{"compound": "Cl/Pt(111) with 7.5 Cl atoms nm⁻² adsorbed on the originally clean surface", "system": "0.80 nm² supercell", "method": "r2SCAN+rVV10", "remark": "from a provisional projection; r2SCAN+rVV10's magnetism here may be an artefact", "mean Cl-Pt ICOHP (added Cl bonded to 2 Pt) [eV]": -2.09, "mean Cl-Pt bond order ICOBI (added Cl bonded to 2 Pt)": 0.31}